* amorphous SiO2 with 4.1×10¹⁴ OH/cm², reaction O-H* + AsH3 → O-AsH2* + H2, 1.45 nm² cell, gas at 10 Pa: transition-state theory on rev-vdW-DF2//r2SCAN+rVV10 (remark: this method missed its lab check on sticking probabilities; one patch of a glass that a learned potential made; the slab has a lower form; with estimated vibrations) log10 of the net rate per site in s⁻¹, ignoring competing reactions (150 °C) -24.2, log10 of the net rate per site in s⁻¹, ignoring competing reactions (250 °C) -19.3, log10 of the net rate per site in s⁻¹, ignoring competing reactions (350 °C) -15.9, log10 of the net rate per site in s⁻¹, ignoring competing reactions (450 °C) -13.5